Ac3CeK3O8 (No. 166) by r2SCAN -> zz component of the K electric-field-gradient tensor in its principal axis system -1.88 ×10²¹ V/m², K-site field-gradient asymmetry parameter 0.37, K quadrupolar coupling magnitude 2.74 MHz, frequency of the uppermost K NQR line 1.40 MHz, zz component of the Ce electric-field-gradient tensor in its principal axis system 23.3 ×10²¹ V/m², Ce-site field-gradient asymmetry parameter 0.00
TiCuS3 (No. 62) by r2SCAN -> ρλ product along the least favorable axis 65.8 ×10⁻¹⁶ Ω m²